{"formula": "Al0.125Ga0.875N/In0.1875Al0.8125N heterojunction (substrate: GaN(10−10))", "xc": "HSE06 + SOC", "remark": "this method failed a lab check: barrier for holes", "hole barrier from the first layer into the second [eV]": 0.0813}
{"formula": "osmium/beryllium telluride (001) Schottky junction", "xc": "DFT-r2SCAN", "interface energy [J/m²]": 2.39}